Calculated properties

CCSD(T)//ωB97X-D3(BJ) run on gas-phase dissociative electron attachment e⁻ + Y(NMe2)2(OH) → Y(NMe2)2 + OH⁻ (remark: not checked against measurements) finished: minimum energy thermochemically required for the reaction at 0 K = 3.63 eV
r²SCAN+rVV10//rev-vdW-DF2 run on SiH4* dissociation into SiH3* and H* on Si-terminated Mo3Si(110) with 6.7 preadsorbed I atoms per nm², lateral cell area: 1.35 nm² (remark: not checked against measurements; an adsorbed state may be short-lived) finished: energy of reaction with all species adsorbed separately = 0.34 eV